compound	case	theory	remark	result
amorphous oxide with a metal composition of In:Ga:Zn = 4:2:3	O atom (bonded to 1 In, 1 Ga and 2 Zn; 3.10 Å from the defect) at interstitial H (charge -1; as a hydroxyl; nearest metals Zn at 2.4 Å, Zn at 2.6 Å, Ga at 2.7 Å, In at 2.8 Å and In at 2.8 Å)	HSE06 on r²SCAN geometries	such values missed their lab check; a learned potential made the glass; metals trap two of the electrons, and in HSE06 such forms are almost never as stable as charge +1	¹⁷O C_Q 2.49 MHz
InGaZnO4 in a low-density amorphous state at 5.53 g/cm³	O atom (bonded to 2 In and 1 Ga; 2.69 Å from the defect) at an O vacancy (charge 0; the missing O was bonded to 1 In and 2 Ga; nearest metals Ga at 1.5 Å, In at 1.7 Å, Ga at 2.5 Å, Zn at 3.3 Å and In at 3.4 Å)	r²SCAN	such values missed their lab check; a learned potential made the glass	¹⁷O C_Q 5.04 MHz; asymmetry parameter η of the electric field gradient tensor 0.37
amorphous oxide with a metal composition of In:Ga:Zn = 4:1:1	O atom (bonded to 2 In and 1 Ga; 3.38 Å from the defect) at interstitial H (charge -1; as a hydroxyl; nearest metals Zn at 2.2 Å, In at 2.4 Å, In at 2.6 Å, Ga at 2.7 Å and Zn at 3.2 Å)	LAK on r²SCAN geometries	such values missed their lab check; a learned potential made the glass; the structure isn't a minimum in HSE06; metals trap two of the electrons, and in HSE06 such forms are almost never as stable as charge +1; includes a lasting rearrangement of the glass	¹⁷O C_Q 4.56 MHz
amorphous oxide with a metal composition of In:Ga:Zn = 1:2:1	O atom (bonded to 2 In and 1 Zn; 2.92 Å from the defect) at an O vacancy holding two H (charge +2; as one H on metal and a hydroxyl; the missing O was bonded to 1 Ga and 3 Zn; nearest metals Zn at 1.8 Å, Zn at 1.9 Å, Zn at 2.1 Å, Ga at 2.4 Å and In at 3.4 Å)	HSE06 on r²SCAN geometries	such values missed their lab check; a learned potential made the glass	¹⁷O C_Q 6.06 MHz